diffusion of the pair of substitutional S and a vacancy on Al sites along the Σ5 (310)[001] symmetric tilt grain boundary in CsCl-type IrAl | DFT-r2SCAN (remark: not checked against measurements) | defect segregation energy with respect to bulk IrAl (negative = bound): -2.22 eV